Relaxed structures from a DFT study of Ca on Al's site in Al2SbAs (P-4m2)

They can include metastable forms and reference structures, such as a clean host or a free molecule. Learned potentials proposed many of the starting structures, and made any amorphous part.

A periodic cell (Al23As12CaSb12, charge -1), relaxed in r2SCAN+rVV10 with forces of up to 0.13 eV/Å left:
48
Lattice="-4.1789 -8.3578 -5.9181 4.1789 -8.3578 5.9181 -8.3578 4.1789 5.9181" pbc="T T T"
Ca -4.169 -6.251 -3.919
As -6.691 -6.279 -2.806
Al -2.082 -12.507 -1.643
Al -6.367 -8.371 -1.591
Al -6.402 -4.175 -1.594
Al -1.971 -8.353 -1.543
Al -1.991 -4.162 -1.537
Sb -4.182 -8.336 -0.082
Sb -4.201 -4.188 -0.093
Sb -8.42 -4.133 0.056
Al -4.212 -10.441 1.523
Al -4.172 -6.254 1.532
Al -4.107 -2.104 1.536
Al -0.019 -10.539 1.553
Al -8.336 -6.252 1.605
Al 0.014 -6.263 1.596
Al -8.206 -2.054 1.626
Al 0.065 -1.986 1.557
As -6.265 -10.455 2.931
As -2.131 -10.472 2.902
As 2.036 -10.5 2.946
As -6.224 -6.258 2.93
As -2.098 -6.267 2.919
As -2.044 -2.074 2.916
As 2.068 -6.286 2.98
As -10.423 -6.215 2.96
As -6.127 -2.091 2.956
As -10.037 -2.073 3.174
Al -6.291 -12.557 4.289
Al -6.275 -8.351 4.281
Al -2.112 -8.376 4.258
Al 2.083 -8.406 4.285
Al -6.247 -4.18 4.309
Al -2.09 -4.167 4.272
Al -6.253 0.002 4.317
Sb -8.363 -8.376 5.816
Sb -4.178 -8.367 5.887
Sb -0.023 -8.375 5.862
Sb -4.16 -4.183 5.91
Sb -0.007 -4.192 5.873
Sb -8.284 -4.211 5.995
Sb -8.293 0.044 5.996
Sb -4.205 -0.029 5.988
Al -4.258 -6.284 7.493
Al -0.163 -6.289 7.462
Al -4.212 -2.122 7.546
As -2.193 -6.287 8.848
Sb -4.195 -4.139 11.749

A periodic cell (Al23As12CaSb12, charge +1), relaxed in r2SCAN+rVV10:
48
Lattice="-4.1789 -8.3578 -5.9181 4.1789 -8.3578 5.9181 -8.3578 4.1789 5.9181" pbc="T T T"
As -6.452 -6.307 -2.893
Al -2.193 -12.453 -1.685
Al -2.122 -8.386 -1.691
Al -6.276 -8.389 -1.624
Al -2.017 -4.258 -1.562
Al -6.337 -4.271 -1.55
Sb -4.157 -4.187 -0.064
Sb -4.159 -8.389 -0.05
Sb -8.39 -4.155 0.029
Ca -0.005 -14.151 1.472
Al -8.335 -6.278 1.538
Al -4.087 -6.277 1.486
Al -0.029 -2.127 1.538
Al -4.212 -10.442 1.577
Al -8.265 -2.109 1.646
Al -4.12 -2.126 1.562
Al 0.037 -6.362 1.696
Al -0.017 -10.45 1.974
As -10.48 -6.251 2.831
As -6.168 -6.242 2.814
As -6.171 -2.099 2.943
As -2.062 -2.138 2.945
As -6.291 -10.438 2.98
As -2.076 -6.332 2.966
As -10.254 -2.111 3.015
As -2.191 -10.474 3.057
As 2.15 -10.472 3.054
Al -6.157 -8.273 4.215
Al -6.139 -4.208 4.228
Al -6.275 -12.564 4.312
Al -2.05 -4.211 4.309
Al -6.223 -0.026 4.311
Al -2.117 -8.374 4.387
Al 2.111 -8.375 4.384
Sb -8.352 -7.488 5.563
Sb -8.314 -4.43 5.769
Sb -0.004 -8.369 5.933
Sb -4.143 -4.195 5.922
Sb -8.299 -0.141 5.932
Sb -4.153 -0.032 5.919
Sb -8.334 4.133 5.887
Sb -4.21 -8.374 5.967
Sb 0.01 -4.212 5.951
Al -4.196 -6.268 7.515
Al -4.173 -2.097 7.506
Al -0.076 -6.307 7.555
As -2.144 -6.293 8.884
As -6.217 -2.115 8.928

A periodic cell (Al23As12CaSb12, charge +1, atomic moments summing to 1 μB), relaxed in r2SCAN+rVV10 with forces of up to 0.10 eV/Å left:
48
Lattice="-4.1789 -8.3578 -5.9181 4.1789 -8.3578 5.9181 -8.3578 4.1789 5.9181" pbc="T T T"
Ca -4.096 -6.219 -3.434
As -6.781 -6.25 -2.859
Al -6.424 -8.358 -1.653
Al -2.079 -12.55 -1.583
Al -6.438 -4.143 -1.641
Al -1.973 -8.4 -1.512
Al -1.968 -4.099 -1.509
Sb -4.233 -8.316 -0.13
Sb -4.228 -4.196 -0.134
Sb 0.006 -16.518 0.019
Sb -8.422 -4.142 0.05
Al -4.238 -10.432 1.483
Al -4.206 -6.257 1.512
Al -4.12 -2.082 1.474
Al 0.02 -6.259 1.621
Al -8.334 -6.246 1.606
Al -8.152 -2.045 1.571
Al 0.075 -1.945 1.647
Al -0.012 -10.557 1.658
As -6.273 -10.433 2.911
As -2.173 -10.44 2.885
As -6.247 -6.271 2.94
As -2.123 -6.252 2.876
As -6.102 -2.092 2.942
As -2.084 -2.064 2.883
As 2.084 -10.436 2.998
As 2.091 -6.267 2.967
As -10.381 -6.249 3.006
As -9.804 -2.067 3.329
Al -2.136 -8.342 4.231
Al -2.119 -4.159 4.229
Al -6.294 -12.5 4.299
Al -6.264 -8.369 4.296
Al 2.089 -8.323 4.347
Al -6.232 -4.182 4.285
Al -6.239 0.016 4.265
Sb -0.063 -8.342 5.838
Sb -0.053 -4.169 5.835
Sb -8.336 -8.492 5.914
Sb -4.176 -8.34 5.891
Sb -4.163 -4.169 5.892
Sb -8.254 -4.247 5.996
Sb -4.229 0.003 5.971
Sb -8.235 0.085 5.999
Al -0.256 -6.25 7.409
Al -4.259 -6.254 7.481
Al -4.202 -2.105 7.513
As -2.229 -6.242 8.877

A periodic cell (Al23As12CaSb12, atomic moments summing to 0.5 μB), relaxed in r2SCAN+rVV10:
48
Lattice="-4.1789 -8.3578 -5.9181 4.1789 -8.3578 5.9181 -8.3578 4.1789 5.9181" pbc="T T T"
As -6.639 -6.312 -2.835
Al -2.166 -12.535 -1.712
Al -6.343 -8.387 -1.59
Al -2.003 -8.375 -1.562
Al -6.388 -4.229 -1.575
Al -1.968 -4.197 -1.531
Sb -4.175 -8.359 -0.072
Sb -4.177 -4.199 -0.093
Sb -8.406 -4.153 0.053
Al -4.181 -10.461 1.512
Al -4.141 -6.267 1.514
Al -4.108 -2.116 1.538
Al -8.334 -6.27 1.588
Al 0.014 -6.269 1.587
Al -8.198 -2.085 1.63
Al 0.037 -1.945 1.575
Al 0.002 -10.483 1.66
Ca 0.028 -14.287 1.959
As -6.243 -10.477 2.906
As -2.128 -10.505 2.936
As -6.204 -6.253 2.893
As -2.083 -6.293 2.919
As -10.432 -6.223 2.931
As -2.052 -2.092 2.925
As 2.092 -10.506 2.975
As -6.129 -2.1 2.959
As -10.046 -2.103 3.157
Al -6.16 -8.364 4.205
Al -6.278 -12.545 4.304
Al -2.089 -8.391 4.276
Al 2.085 -8.388 4.309
Al -6.21 -4.196 4.295
Al -2.073 -4.192 4.269
Al -6.237 -0.007 4.319
Sb -8.341 -8.11 5.61
Sb -8.366 -12.4 5.86
Sb -4.158 -8.389 5.904
Sb -0.016 -8.381 5.882
Sb -8.284 -4.238 5.94
Sb -4.144 -4.202 5.903
Sb -0.003 -4.219 5.882
Sb -4.189 -0.032 5.971
Sb -8.281 0.065 5.984
Al -4.222 -6.291 7.487
Al -0.154 -6.302 7.488
Al -4.188 -2.128 7.513
As -2.184 -6.285 8.875
As -6.272 -2.135 8.858

A periodic cell (Al23As12CaSb12, charge +1), relaxed in r2SCAN+rVV10:
48
Lattice="-4.1789 -8.3578 -5.9181 4.1789 -8.3578 5.9181 -8.3578 4.1789 5.9181" pbc="T T T"
As -6.511 -6.311 -2.9
Al -2.21 -12.462 -1.688
Al -2.112 -8.406 -1.663
Al -6.305 -8.388 -1.63
Al -6.383 -4.275 -1.554
Al -2 -4.249 -1.529
Sb -4.179 -8.387 -0.063
Sb -4.181 -4.192 -0.085
Sb 0.001 -16.625 0.014
Sb -8.418 -4.153 0.038
Al -8.344 -6.278 1.544
Al -4.111 -6.279 1.476
Al -4.128 -2.124 1.546
Al -0.027 -2.051 1.533
Al -4.233 -10.442 1.562
Al -8.247 -2.109 1.649
Ca 0.033 -14.065 1.669
Al 0.022 -6.336 1.689
Al -0.026 -10.429 1.983
As -10.483 -6.25 2.838
As -6.18 -6.249 2.821
As -2.097 -6.335 2.949
As -6.161 -2.101 2.949
As -2.072 -2.128 2.927
As -2.214 -10.48 3.046
As -6.302 -10.436 2.972
As 2.14 -10.467 3.078
As -10.178 -2.124 3.086
Al -6.179 -8.283 4.22
Al -6.145 -4.215 4.229
Al -6.313 -12.543 4.33
Al -2.068 -4.207 4.287
Al -6.233 -0.021 4.312
Al -2.146 -8.376 4.376
Al 2.099 -8.355 4.404
Sb -8.37 -7.535 5.584
Sb -8.31 -4.467 5.786
Sb -0.036 -8.363 5.926
Sb -4.149 -4.197 5.917
Sb -0.018 -4.211 5.936
Sb -4.168 -0.033 5.926
Sb -4.229 -8.376 5.972
Sb -8.289 -0.088 5.956
Al -4.221 -6.265 7.519
Al -0.13 -6.298 7.547
Al -4.187 -2.101 7.504
As -2.182 -6.278 8.903
As -6.238 -2.118 8.917

A periodic cell (Al23As12CaSb12, charge +1), relaxed in r2SCAN+rVV10 with forces of up to 0.12 eV/Å left:
48
Lattice="-4.1789 -8.3578 -5.9181 4.1789 -8.3578 5.9181 -8.3578 4.1789 5.9181" pbc="T T T"
As -6.803 -6.292 -3.04
Ca -4.128 -6.282 -2.927
Al -6.513 -8.351 -1.694
Al -6.544 -4.243 -1.683
Al -2.101 -12.653 -1.576
Al -1.916 -8.398 -1.488
Al -1.947 -4.175 -1.469
Sb -4.263 -8.341 -0.202
Sb -4.284 -4.244 -0.172
Sb -0.023 -16.263 0.041
Sb 0.013 -13.02 0.032
Sb -8.461 -4.182 0.063
Sb 0.081 -4.041 0.134
Al -4.252 -10.467 1.41
Al -4.145 -2.119 1.45
Al -4.26 -6.308 1.489
Al -8.361 -6.294 1.61
Al -0.014 -6.302 1.596
Al -8.143 -2.083 1.57
Al -0.023 -10.692 1.743
Al 0.095 -1.901 1.74
As -2.162 -6.297 2.834
As -6.275 -10.465 2.851
As -2.228 -10.51 2.866
As -6.11 -2.125 2.933
As -2.109 -2.072 2.859
As -6.284 -6.327 2.957
As 2.065 -10.489 3.062
As -10.361 -6.287 3.074
As -9.791 -2.098 3.293
Al -2.179 -8.386 4.196
Al -2.146 -4.195 4.187
Al -6.319 -12.479 4.3
Al -6.271 -8.454 4.289
Al -6.262 -4.219 4.287
Al -6.296 -0.02 4.296
Al 2.029 -8.318 4.362
Sb -0.133 -8.363 5.836
Sb -0.095 -4.225 5.802
Sb -4.196 -8.377 5.892
Sb -4.181 -4.217 5.869
Sb -8.258 -4.387 6.037
Sb -4.258 -0.025 5.958
Al -0.399 -6.274 7.423
Al -4.317 -6.285 7.484
Al -4.221 -2.146 7.471
As -6.292 -2.14 8.84
As -2.331 -6.255 8.923

A periodic cell (Al23As12CaSb12, atomic moments summing to 0.5 μB), relaxed in r2SCAN+rVV10:
48
Lattice="-4.1789 -8.3578 -5.9181 4.1789 -8.3578 5.9181 -8.3578 4.1789 5.9181" pbc="T T T"
Ca -4.181 -6.091 -3.787
As -6.741 -6.299 -2.861
Al -2.158 -12.55 -1.667
Al -6.414 -8.377 -1.621
Al -6.46 -4.214 -1.612
Al -2.01 -8.381 -1.538
Al -2.002 -4.199 -1.517
Sb -4.234 -8.345 -0.108
Sb -4.244 -4.214 -0.127
Sb -8.45 -4.148 0.062
Sb 0.053 -4.105 0.081
Al -4.241 -10.45 1.49
Al -4.206 -6.269 1.507
Al -4.139 -2.124 1.503
Al -0.042 -10.552 1.643
Al -8.365 -6.27 1.601
Al -0.021 -6.274 1.598
Al -8.202 -2.066 1.616
Al 0.032 -1.942 1.61
As -6.287 -10.465 2.904
As -2.186 -10.494 2.906
As -6.252 -6.264 2.915
As -2.137 -6.282 2.898
As -6.139 -2.098 2.949
As -2.091 -2.087 2.903
As 2.036 -10.51 2.987
As 2.046 -6.313 2.957
As -10.44 -6.236 2.967
As -10.013 -2.106 3.185
Al -6.244 -8.37 4.241
Al -2.147 -8.383 4.244
Al -6.307 -12.537 4.292
Al 2.039 -8.393 4.314
Al -6.26 -4.19 4.295
Al -2.126 -4.183 4.25
Al -6.273 -0.003 4.306
Sb -8.382 -8.328 5.74
Sb -8.394 -12.4 5.863
Sb -4.196 -8.374 5.894
Sb -0.076 -8.377 5.862
Sb -4.187 -4.191 5.902
Sb -0.055 -4.21 5.86
Sb -8.307 -4.26 5.976
Sb -4.234 -0.03 5.975
Al -4.295 -6.282 7.487
Al -0.246 -6.293 7.455
Al -4.235 -2.127 7.526
As -2.255 -6.279 8.868

A periodic cell (Al23As12CaSb12, atomic moments summing to 0.5 μB), relaxed in r2SCAN+rVV10:
48
Lattice="-4.1789 -8.3578 -5.9181 4.1789 -8.3578 5.9181 -8.3578 4.1789 5.9181" pbc="T T T"
Ca -4.163 -6.24 -3.877
As -6.69 -6.276 -2.823
Al -2.124 -12.528 -1.657
Al -6.376 -8.362 -1.589
Al -6.404 -4.187 -1.589
Al -1.983 -8.35 -1.532
Al -1.999 -4.171 -1.526
Sb -4.192 -8.33 -0.087
Sb -4.205 -4.195 -0.093
Sb -8.415 -4.131 0.065
Al -4.202 -10.435 1.509
Al -4.171 -6.257 1.529
Al -4.11 -2.11 1.53
Al -0.022 -10.559 1.628
Al -8.338 -6.255 1.603
Al 0.003 -6.268 1.601
Al -8.194 -2.053 1.631
Al 0.058 -1.969 1.624
As -6.259 -10.454 2.906
As -2.146 -10.477 2.922
As -6.228 -6.257 2.924
As -2.102 -6.268 2.919
As -2.06 -2.069 2.927
As 2.054 -10.506 2.962
As 2.069 -6.291 2.959
As -10.411 -6.214 2.974
As -6.123 -2.09 2.957
As -10.022 -2.077 3.181
Al -6.243 -12.542 4.263
Al -6.224 -8.361 4.253
Al -2.108 -8.37 4.261
Al 2.042 -8.393 4.278
Al -6.239 -4.183 4.302
Al -2.089 -4.17 4.271
Al -6.247 0.005 4.31
Sb -8.352 -8.353 5.762
Sb -4.168 -8.368 5.897
Sb -0.033 -8.37 5.876
Sb -4.161 -4.183 5.904
Sb -0.016 -4.193 5.877
Sb -8.283 -4.25 5.984
Sb -4.212 -0.023 5.986
Sb -8.293 0.069 5.986
Al -4.258 -6.276 7.488
Al -0.175 -6.284 7.465
Al -4.209 -2.122 7.532
As -2.203 -6.284 8.849
Sb -4.185 -4.15 11.702

A periodic cell (Al23As12CaSb12, charge +1), relaxed in r2SCAN+rVV10 with forces of up to 0.10 eV/Å left:
48
Lattice="-4.1789 -8.3578 -5.9181 4.1789 -8.3578 5.9181 -8.3578 4.1789 5.9181" pbc="T T T"
As -6.622 -6.329 -2.873
Al -2.186 -12.545 -1.716
Al -6.345 -8.402 -1.614
Al -2.029 -8.384 -1.563
Al -6.403 -4.257 -1.582
Al -1.968 -4.204 -1.519
Sb -4.193 -8.355 -0.08
Sb -4.189 -4.207 -0.112
Sb -8.413 -4.142 0.065
Al -4.182 -10.45 1.51
Al -4.133 -6.267 1.505
Al -4.098 -2.125 1.52
Al -8.331 -6.271 1.594
Al 0.01 -6.297 1.602
Al -8.178 -2.076 1.643
Al 0.038 -1.933 1.612
Al -0.009 -10.52 1.736
Ca 0.053 -14.247 2.008
As -6.25 -10.462 2.893
As -2.087 -6.311 2.919
As -10.424 -6.222 2.929
As -6.201 -6.247 2.879
As -2.055 -2.113 2.921
As -2.152 -10.517 2.957
As 2.101 -10.507 2.993
As -6.108 -2.087 2.955
As -10.029 -2.111 3.167
Al -6.145 -8.355 4.198
Al -6.259 -12.518 4.291
Al -2.092 -8.398 4.281
Al 2.075 -8.384 4.316
Al -6.202 -4.19 4.274
Al -2.066 -4.209 4.265
Al -6.233 0.01 4.305
Sb -8.345 -8.067 5.595
Sb -8.355 -12.381 5.853
Sb -4.158 -8.381 5.914
Sb -0.019 -8.374 5.888
Sb -8.288 -4.303 5.908
Sb -4.143 -4.194 5.893
Sb -0.006 -4.215 5.891
Sb -4.188 -0.024 5.958
Sb -8.27 0.061 5.988
Al -4.234 -6.272 7.491
Al -0.167 -6.297 7.489
Al -4.188 -2.122 7.51
As -2.201 -6.265 8.873
As -6.268 -2.141 8.853

A periodic cell (Al47As24CaSb24, charge -1), relaxed in r2SCAN+rVV10 with forces of up to 0.12 eV/Å left:
96
Lattice="0 8.3578 11.8363 8.3578 -12.5367 0 8.3578 12.5367 0" pbc="T T T"
Sb 4.18 -4.168 0.013
Sb 8.363 -4.151 0.031
Sb 12.544 -4.173 0.016
Sb 4.182 0.005 0.001
Sb 8.359 0.02 0.029
Sb 12.537 0.004 -0.001
Sb 4.187 4.173 0.002
Sb 8.361 8.35 0.015
Al 8.366 -6.29 1.552
Al 4.196 -2.074 1.605
Al 8.371 -2.07 1.618
Al 12.546 -2.077 1.604
Al 4.317 2.087 1.602
Al 8.364 2.102 1.614
Al 12.414 2.09 1.599
Al 4.186 6.261 1.597
Al 8.365 6.26 1.593
Al 12.542 6.263 1.59
Al 8.371 10.469 1.571
Ca 8.374 -10.43 2.041
As 6.274 -6.278 2.954
As 10.452 -6.278 2.959
As 6.278 -2.084 2.983
As 10.459 -2.086 2.982
As 6.342 2.09 2.987
As 10.385 2.091 2.984
As 6.277 6.269 2.965
As 10.45 6.268 2.962
As 6.275 10.462 2.97
As 10.46 10.463 2.97
As 2.516 2.094 3.181
As 14.221 2.089 3.169
Al 6.271 -4.193 4.325
Al 10.458 -4.192 4.327
Al 6.283 0.004 4.35
Al 10.456 0.002 4.346
Al 6.276 4.182 4.331
Al 10.443 4.181 4.33
Al 6.27 8.367 4.319
Al 10.457 8.365 4.32
Al 2.199 -0.006 4.383
Al 14.539 -0.008 4.376
Al 2.188 4.197 4.373
Al 14.534 4.194 4.363
Sb 8.357 -8.369 5.868
Sb 8.363 -4.178 5.919
Sb 8.37 -0.007 5.947
Sb 8.357 4.186 5.933
Sb 4.189 8.359 5.93
Sb 8.361 8.365 5.915
Sb 12.536 8.358 5.928
Sb 8.365 12.563 5.875
Sb 4.236 -0.037 6.009
Sb 12.501 -0.036 6.003
Sb 4.232 4.231 5.985
Sb 12.489 4.226 5.976
Al 8.361 -6.286 7.494
Al 8.367 -2.103 7.539
Al 4.191 2.109 7.521
Al 8.368 2.095 7.532
Al 12.546 2.107 7.519
Al 8.365 6.281 7.521
Al 8.364 10.471 7.49
Al 8.366 14.636 7.494
Al 4.226 6.297 7.561
Al 12.504 6.291 7.554
Al 4.155 10.417 7.564
Al 12.578 10.414 7.566
As 6.291 -2.112 8.919
As 10.441 -2.115 8.921
As 6.265 2.108 8.887
As 10.47 2.108 8.882
As 14.619 6.249 8.863
As 2.104 6.254 8.861
As 6.304 6.292 8.919
As 10.423 6.287 8.916
As 6.281 10.456 8.878
As 10.444 10.453 8.875
As 6.284 14.633 8.873
As 10.448 14.636 8.873
Al 6.287 0.014 10.244
Al 10.443 0.014 10.241
Al 2.091 4.183 10.246
Al 14.634 4.178 10.248
Al 6.27 12.549 10.241
Al 10.453 12.549 10.236
Al 6.282 4.187 10.264
Al 10.447 4.182 10.262
Al 2.066 8.319 10.259
Al 14.652 8.316 10.252
Al 6.283 8.377 10.263
Al 10.437 8.372 10.26
Sb 8.356 -4.191 11.809
Sb 8.366 0.011 11.782
Sb 8.361 12.533 11.834
Sb 12.535 12.533 11.833

A periodic cell (Al47As24CaSb24, atomic moments summing to 0.5 μB), relaxed in r2SCAN+rVV10:
96
Lattice="0 8.3578 11.8363 8.3578 -12.5367 0 8.3578 12.5367 0" pbc="T T T"
Sb 4.179 -4.168 0.003
Sb 8.369 -4.171 0.001
Sb 12.548 -4.166 0.008
Sb 8.359 0.015 0.019
Sb 4.198 4.175 0.001
Sb 8.362 8.42 0.006
Al 8.367 -6.267 1.624
Al 4.19 -2.072 1.594
Al 8.369 -2.078 1.627
Al 12.546 -2.072 1.597
Al 4.31 2.086 1.603
Al 8.366 2.113 1.611
Al 12.415 2.085 1.601
Al 4.189 6.27 1.583
Al 8.364 6.302 1.586
Al 12.537 6.268 1.577
Al 8.368 10.552 1.581
Ca 8.382 -10.137 1.965
As 6.263 -6.293 2.959
As 10.464 -6.285 2.968
As 6.271 -2.088 2.974
As 10.46 -2.091 2.973
As 6.338 2.094 2.979
As 10.388 2.095 2.983
As 6.276 6.275 2.953
As 10.449 6.277 2.951
As 6.277 10.471 2.959
As 10.458 10.475 2.959
As 14.267 2.078 3.127
As 2.476 2.092 3.153
Al 6.269 -4.19 4.324
Al 10.455 -4.185 4.333
Al 6.277 0.004 4.338
Al 10.454 0.002 4.338
Al 6.279 4.188 4.322
Al 10.44 4.191 4.322
Al 6.277 8.371 4.308
Al 10.442 8.373 4.307
Al 2.172 -0.002 4.37
Al 14.557 -0.005 4.362
Al 2.194 4.183 4.388
Al 14.526 4.171 4.369
Sb 8.356 -8.368 5.865
Sb 8.358 -4.181 5.918
Sb 8.366 -0.003 5.932
Sb 8.356 4.193 5.925
Sb 4.196 8.359 5.916
Sb 8.358 8.369 5.914
Sb 12.526 8.361 5.906
Sb 8.361 12.565 5.881
Sb 4.22 -0.025 5.981
Sb 12.508 -0.028 5.979
Sb 4.242 4.242 5.987
Sb 12.487 4.241 5.973
Al 8.362 -6.283 7.494
Al 8.364 -2.093 7.522
Al 4.173 2.11 7.499
Al 8.368 2.095 7.514
Al 12.568 2.112 7.496
Al 8.363 6.28 7.52
Al 4.173 10.423 7.539
Al 12.554 10.422 7.533
Al 8.362 10.474 7.49
Al 8.37 14.639 7.496
Al 4.22 6.311 7.566
Al 12.512 6.308 7.552
As 10.484 2.123 8.844
As 6.274 -2.114 8.881
As 10.45 -2.118 8.886
As 6.252 2.123 8.851
As 2.096 6.269 8.867
As 6.302 6.294 8.916
As 10.426 6.29 8.907
As 14.626 6.269 8.866
As 6.282 10.458 8.875
As 10.442 10.456 8.869
As 6.288 14.644 8.869
As 10.448 14.644 8.871
Al 6.2 0.007 10.169
Al 10.528 0.011 10.166
Al 2.092 4.193 10.24
Al 6.268 4.184 10.249
Al 10.47 4.182 10.242
Al 14.637 4.192 10.239
Al 6.276 12.555 10.227
Al 10.448 12.552 10.222
Al 2.065 8.341 10.26
Al 14.646 8.341 10.254
Al 6.277 8.38 10.258
Al 10.439 8.374 10.25
Sb 8.364 0.221 11.582
Sb 8.352 -4.054 11.825
Sb 4.18 8.368 11.833
Sb 12.531 8.366 11.83
Sb 12.523 12.531 11.831
Sb 8.362 12.559 11.826

A periodic cell (Al23As12CaSb12, charge +1), relaxed in HSE06:
48
Lattice="-4.1789 -8.3578 -5.9181 4.1789 -8.3578 5.9181 -8.3578 4.1789 5.9181" pbc="T T T"
As -6.446 -6.303 -2.894
Al -2.205 -12.442 -1.69
Al -2.123 -8.389 -1.69
Al -6.28 -8.382 -1.621
Al -2.015 -4.259 -1.555
Al -6.345 -4.272 -1.545
Sb -4.16 -8.387 -0.051
Sb -4.16 -4.187 -0.066
Sb -8.401 -4.147 0.034
Ca 0.002 -14.162 1.489
Al -8.334 -6.276 1.535
Al -4.091 -6.279 1.485
Al -0.027 -2.125 1.536
Al -4.215 -10.441 1.574
Al -4.117 -2.123 1.56
Al 0.038 -6.363 1.702
Al -8.268 -2.108 1.651
Al -0.019 -10.456 1.981
As -10.476 -6.245 2.826
As -6.17 -6.247 2.815
As -6.167 -2.1 2.941
As -2.061 -2.129 2.945
As -6.291 -10.438 2.982
As -2.078 -6.331 2.964
As -10.253 -2.111 3.025
As -2.196 -10.477 3.058
As 2.15 -10.475 3.054
Al -6.151 -8.272 4.215
Al -6.136 -4.213 4.223
Al -6.28 -12.568 4.31
Al -2.047 -4.206 4.305
Al -6.219 -0.026 4.309
Al -2.114 -8.373 4.385
Al 2.113 -8.376 4.382
Sb -8.354 -7.467 5.546
Sb -8.313 -4.462 5.757
Sb 0.001 -8.367 5.93
Sb -4.138 -4.191 5.917
Sb -8.293 -0.141 5.937
Sb -4.154 -0.037 5.925
Sb -8.333 4.138 5.891
Sb -4.205 -8.379 5.968
Sb 0.005 -4.215 5.956
Al -4.199 -6.267 7.508
Al -4.172 -2.1 7.507
Al -0.073 -6.31 7.556
As -2.148 -6.293 8.877
As -6.217 -2.111 8.933

A periodic cell (Al23As12CaSb12, net moment 1 μB), relaxed in HSE06:
48
Lattice="-4.1789 -8.3578 -5.9181 4.1789 -8.3578 5.9181 -8.3578 4.1789 5.9181" pbc="T T T"
As -6.622 -6.305 -2.833
Al -2.169 -12.534 -1.712
Al -6.338 -8.384 -1.591
Al -2.004 -8.376 -1.559
Al -6.389 -4.222 -1.571
Al -1.97 -4.195 -1.524
Sb -4.174 -8.355 -0.069
Sb -4.18 -4.202 -0.093
Sb -8.409 -4.147 0.059
Al -4.183 -10.457 1.513
Al -4.141 -6.267 1.515
Al -4.108 -2.118 1.534
Al -8.333 -6.272 1.585
Al 0.015 -6.272 1.587
Al -8.209 -2.081 1.635
Al 0.038 -1.947 1.573
Al 0.003 -10.488 1.665
Ca 0.029 -14.309 1.938
As -6.245 -10.478 2.907
As -2.129 -10.503 2.935
As -6.204 -6.255 2.894
As -2.081 -6.293 2.92
As -10.431 -6.222 2.929
As -2.052 -2.091 2.924
As 2.09 -10.507 2.977
As -6.129 -2.099 2.955
As -10.062 -2.101 3.161
Al -6.158 -8.365 4.204
Al -6.274 -12.55 4.3
Al -2.091 -8.389 4.278
Al 2.087 -8.39 4.312
Al -6.213 -4.195 4.294
Al -2.072 -4.19 4.269
Al -6.239 -0.006 4.317
Sb -8.345 -8.102 5.604
Sb -8.359 -12.412 5.851
Sb -4.157 -8.386 5.907
Sb -0.014 -8.375 5.884
Sb -8.286 -4.244 5.944
Sb -4.142 -4.196 5.9
Sb -0.004 -4.217 5.887
Sb -4.188 -0.037 5.968
Sb -8.278 0.064 5.991
Al -4.227 -6.286 7.484
Al -0.143 -6.3 7.492
Al -4.19 -2.128 7.515
As -2.183 -6.287 8.864
As -6.273 -2.135 8.864

A periodic cell (Al23As12CaSb12, charge -1), relaxed in HSE06 with forces of up to 0.17 eV/Å left:
48
Lattice="-4.1789 -8.3578 -5.9181 4.1789 -8.3578 5.9181 -8.3578 4.1789 5.9181" pbc="T T T"
Ca -4.168 -6.25 -3.948
As -6.685 -6.277 -2.804
Al -2.086 -12.509 -1.635
Al -6.369 -8.366 -1.58
Al -6.392 -4.176 -1.588
Al -1.97 -8.355 -1.538
Al -1.988 -4.162 -1.532
Sb -4.181 -8.338 -0.077
Sb -4.194 -4.189 -0.082
Sb -8.41 -4.133 0.05
Al -4.21 -10.444 1.521
Al -4.174 -6.258 1.532
Al -4.116 -2.099 1.536
Al -0.015 -10.516 1.557
Al 0.014 -6.266 1.594
Al -8.342 -6.248 1.598
Al -8.218 -2.059 1.623
Al 0.058 -2.012 1.561
As -6.264 -10.454 2.929
As -2.131 -10.47 2.908
As 2.047 -10.497 2.945
As -6.23 -6.254 2.928
As -2.098 -6.267 2.92
As -2.054 -2.071 2.921
As 2.071 -6.284 2.975
As -10.425 -6.22 2.963
As -6.139 -2.091 2.954
As -10.039 -2.073 3.184
Al -6.286 -12.557 4.293
Al -2.11 -8.374 4.266
Al 2.074 -8.403 4.287
Al -6.268 -8.348 4.281
Al -6.243 -4.179 4.313
Al -2.089 -4.167 4.277
Al -6.254 0.001 4.32
Sb -8.358 -8.323 5.799
Sb -4.176 -8.371 5.889
Sb -0.026 -8.368 5.868
Sb -4.16 -4.183 5.909
Sb -0.011 -4.192 5.874
Sb -8.283 -4.205 5.987
Sb -8.293 0.032 5.991
Sb -4.211 -0.024 5.987
Al -4.25 -6.287 7.485
Al -0.16 -6.286 7.466
Al -4.21 -2.119 7.538
As -2.19 -6.288 8.85
Sb -4.199 -4.197 11.73

A periodic cell (Al23As12CaSb12, net moment 1 μB), relaxed in HSE06 with forces of up to 0.11 eV/Å left:
48
Lattice="-4.1789 -8.3578 -5.9181 4.1789 -8.3578 5.9181 -8.3578 4.1789 5.9181" pbc="T T T"
Ca -4.151 -6.204 -3.833
As -6.696 -6.277 -2.817
Al -2.133 -12.535 -1.658
Al -6.379 -8.361 -1.583
Al -6.407 -4.188 -1.583
Al -1.979 -8.357 -1.525
Al -1.992 -4.166 -1.512
Sb -4.192 -8.332 -0.086
Sb -4.206 -4.194 -0.087
Sb -8.414 -4.132 0.065
Al -4.201 -10.44 1.501
Al -4.175 -6.26 1.526
Al -4.118 -2.104 1.529
Al -0.014 -10.548 1.638
Al -8.342 -6.255 1.596
Al 0.004 -6.272 1.595
Al -8.204 -2.055 1.624
Al 0.055 -1.969 1.627
As -6.257 -10.455 2.903
As -2.147 -10.48 2.92
As -6.232 -6.257 2.921
As -2.103 -6.27 2.913
As -2.066 -2.067 2.926
As 2.065 -10.501 2.971
As 2.073 -6.293 2.953
As -10.411 -6.217 2.978
As -6.133 -2.088 2.954
As -10 -2.076 3.21
Al -6.214 -8.363 4.246
Al -6.248 -12.535 4.272
Al -2.108 -8.371 4.263
Al 2.041 -8.382 4.287
Al -6.233 -4.183 4.3
Al -2.092 -4.172 4.268
Al -6.248 0.007 4.312
Sb -8.35 -8.334 5.743
Sb -4.168 -8.369 5.896
Sb -0.039 -8.366 5.878
Sb -4.16 -4.184 5.901
Sb -0.023 -4.198 5.875
Sb -8.277 -4.256 5.979
Sb -4.215 -0.02 5.983
Sb -8.288 0.074 5.993
Al -4.252 -6.277 7.481
Al -0.179 -6.282 7.468
Al -4.205 -2.12 7.519
As -2.205 -6.278 8.856
Sb -4.188 -4.131 11.712
